Computed values

Task: estimate the PBEsol result for a neutral O-site vacancy (V_O) (site 3 of 3) in Ag2P2O7 (space group C2/m) (supercell size: 33 atoms).
Answer: DOS within ~0.4 eV of EF 0.305 states/eV per atom

Task: estimate the PBEsol result for the (100) facet of Ca-Rh-Al compound CaRh2Al2 (space group P4/nmm) (film thickness 6.4 Å).
Answer: DOS within ~0.2 eV of EF 0.457 states/eV per atom

Task: estimate the OFR2 result for the (110) facet of Ti-Al compound Ti4Al5 (space group I4/mmm) (film thickness 12.2 Å).
Answer: DOS within ~0.2 eV of EF 0.959 states/eV per atom

Task: estimate the r2SCAN result for the (001) surface of CrIr2 (space group Cmcm) (6.4 Å film).
Answer: DOS within ~0.2 eV of EF 0.856 states/eV per atom

Task: estimate the HSE06 result for substitutional Na on the Ta site (Na_Ta) (3-fold site) in Ta3AlC2 MAX phase (on 1 of 24 sublattice sites) (remark: doubtful: it includes the strain energy of another functional's geometry).
Answer: energy of substitution 3.5 eV

Task: estimate the HISS result for the (110) facet of Mg-Ta-Pt compound Mg2TaPt3 (space group P4/mmm) (film thickness 8.1 Å) (remark: doubtful: it includes the strain energy of another functional's geometry).
Answer: surface energy 2.0 J/m^2

Q: What does r2SCAN give for Au substituting for Pd (next to 4 La and 8 Pd) in LaPd6Bi (space group P4/mmm) (1 in 24)?
A: The energy of substitution is 0.2 eV.

Task: estimate the LDA result for a neutral Ge-site vacancy (V_Ge) (site 2 of 2) in ordered Sn0.5Si1.5GeC (space group P3m1) (pure-element reservoirs, 32-atom supercell) (remark: doubtful: it includes the strain energy of another functional's geometry).
Answer: formation energy 1.2 eV

Task: estimate the PBEsol result for Y6MoO12 (space group R-3).
Answer: elastic stiffness c13 97.07 GPa, elastic stiffness c33 264.9 GPa, elastic stiffness c44 75.35 GPa and Poisson's ratio (Hill) 0.304

Q: What does r2SCAN give for a neutral Sc-site vacancy (V_Sc) (site 2 of 2) in Sc8GeAs5 (space group I-4) (supercell size: 28 atoms)?
A: The DOS within ~0.4 eV of EF is 0.748 states/eV per atom.

Q: What does HSE12 give for ordered Ba0.5Ca0.5As (space group P-6m2)?
A: The theoretical bandgap energy is 0.8 eV.

Task: estimate the r2SCAN result for substitutional Sc on the Sr site (Sc_Sr) in SrLaCu2As2 (strontium lanthanum copper arsenide) (space group P-3m1) (on 1 of 4 sublattice sites).
Answer: cell parameter a 4.160 Å, lattice constant c 8.478 Å, average distance from the impurity site to the 12 nearest atoms 3.173 Å and relative change in volume per atom -3.312 %

Q: What does r2SCAN give for MoWVSnS8 (space group Cm)?
A: The theoretical bandgap energy is 0.0 eV.

Task: estimate the HSE06 result for the Zr-In compound Zr3In (space group I4/mmm).
Answer: DOS within ~0.4 eV of EF 0.701 states/eV per atom

Q: What does PET-OMat-S (machine-learned potential) give for SrY2Te4 (strontium yttrium telluride) (space group Cmcm)?
A: The shear modulus (VRH average) is 16.82 GPa, the E_VRH is 44.02 GPa, the Poisson's ratio (Hill) is 0.309, the longitudinal sound velocity vl (polycrystalline) is 3.397 km s⁻¹, the transverse acoustic velocity vT in polycrystalline form is 1.787 km s⁻¹ and the ΘD (elastic) is 182.0 K.

Q: What does LDA give for a neutral Ga-site vacancy (V_Ga) (site 1 of 6) in Ga6N4PAs (space group P3m1) (pure-element reservoirs, 36-atom supercell) (remark: doubtful: it includes the strain energy of another functional's geometry)?
A: The formation energy is 4.9 eV.

Task: estimate the PET-OMAD-S (machine-learned potential) result for the Pt-Pd compound PtPd5 (space group P-6m2).
Answer: average volume per atom 15 Å3/atom

Q: What does r2SCAN give for Fe substituting for Cu in LaYAgCu (space group P4mm) (1 in 8)?
A: The DOS within ~0.4 eV of EF is 0.818 states/eV per atom.

Q: What does r2SCAN give for Ba substituting for La in LaPdP (space group P63/mmc) (1 in 8)?
A: The cell parameter a is 4.280 Å, the average distance from the impurity site to the 12 nearest atoms is 3.258 Å and the relative change in volume per atom is 1.657 %.

Q: What does MACE-MPA-0 (machine-learned potential) give for a neutral Si-site vacancy (V_Si) (site 3 of 3) in Ca2Pt3NiSi4 (calcium platinum nickel silicide) (space group P-4m2) (pure-element reservoirs, 30-atom supercell)?
A: The formation energy is 2.1 eV.

Q: What does PET-OMAD-S (machine-learned potential) give for ordered Ca3Si0.5Ge0.5N3 (space group R3)?
A: The shear modulus (VRH average) is 69.64 GPa, the E_VRH is 167.9 GPa, the frequency of the highest optical mode at Γ in the computed cell is 729.5 cm⁻¹, the mixing energy relative to Ca3GeN3 and Ca3SiN3 in the R-3 structure is -4.989 meV per atom, the Poisson's ratio (Hill) is 0.205 and the longitudinal sound velocity vl (polycrystalline) is 7.585 km s⁻¹.

Task: estimate the mTASK result for the Ag-Au-Sn compound Ag4AuSn (space group C2/m).
Answer: theoretical bandgap energy 0.0 eV

Task: estimate the vdW-DF-C09 result for the (001) facet of Ca8PN4 (space group F-43m) (film thickness 15.7 Å).
Answer: DOS within ~0.2 eV of EF 0.217 states/eV per atom

Task: estimate the r2SCAN+SOC result for Si substituting for Bi in Ag4SnBi (space group F-43m) (1 in 4).
Answer: DOS within ~0.4 eV of EF 0.319 states/eV per atom

Q: What does optB86b-vdW give for a neutral Sn interstitial (Sn_i) in Hf2TaSn2Se10 (hafnium tantalum tin selenide) (space group C2/m) (supercell size: 45 atoms) (remark: doubtful: the cells may differ in a second way, such as a distortion that only some of them made, so their differences needn't come from the stated change)?
A: The DOS within ~0.4 eV of EF is 0.239 states/eV per atom.

Task: estimate the PET-OMAD-S (machine-learned potential) result for Pb2AuI7 (lead gold iodide) (space group P-1).
Answer: formation energy from the elements -0.5 eV/atom

Q: What does r2SCAN give for ordered LaPd2Zn1.5Hg0.5 (space group C222)?
A: The bulk modulus is 93 GPa.

Q: What does PBEsol give for a neutral Ni-site vacancy (V_Ni) in Sc-Pd-Ni compound ScPd2Ni (space group P4/mmm) (supercell size: 32 atoms)?
A: The mean outward NN displacement Δr around the defect is -0.005 Å and the max. displacement of host atoms is 0.041 Å.

Q: What does SevenNet-0 (machine-learned potential) give for substitutional Be on the Co site (Be_Co) in L21 MnCo2Al (on 1 of 16 sublattice sites)?
A: The energy of substitution is 0.6 eV.

Task: estimate the PBEsol result for substitutional Pt on the Ir site (Pt_Ir) in D019 WIr3 (on 1 of 18 sublattice sites).
Answer: DOS within ~0.4 eV of EF 0.587 states/eV per atom

Q: What does PBEsol give for CoAsTe (space group P213) (remark: without LO-TO splitting)?
A: The highest optical phonon frequency at Γ is 270 cm⁻¹.

Q: What does HSE06 give for the (100) surface of Ca4Sb2N (space group I4/mmm) (4.7 Å film)?
A: The workfunction is 4.1 eV.